Calculated properties

an N vacancy near the interface of Si3N4 on Si(111), 5.1 Å into the amorphous Si3N4 from interface 2, at a site bonded to 3 Si; TASK (remark: one site in one model; shallow levels aren't counted); charge state of lowest formation energy with E_F at the silicon valence band edge 1 e; thermodynamically stable charge state for E_F at the Si CBM -1 e
Si vacancy near the interface of SiO2 on Si(001) under 1.5% biaxial compression, 7.7 Å on the Si side of interface 1, site bonded to 4 Si atoms; HSE06 (remark: one site in one model; shallow levels aren't counted); charge state of lowest formation energy with E_F at the silicon valence band edge 0.00 e; thermodynamically stable charge state for E_F at the Si CBM -2 e
oxygen vacancy near the interface of silicon (001) with HfSiO4, depth 5.7 Å in a-HfSiO4 from interface 2, the lower face of Si(001), with 2 Si nearest neighbours; HISS (remark: one site in one model; shallow levels aren't counted; a lower structure may be missing); charge state of lowest formation energy with E_F at the silicon valence band edge 2 e; thermodynamically stable charge state for E_F at the Si CBM 0.00 e
N on Si's site near the interface of Al2O3 on Si(001), 3.5 Å below the upper Al2O3/Si(001) interface (interface 1), in the Si; r2SCAN (remark: one site in one model; shallow levels aren't counted; includes a wider rearrangement of the stack); charge state of lowest formation energy with E_F at the silicon valence band edge 1 e; thermodynamically stable charge state for E_F at the Si CBM -1 e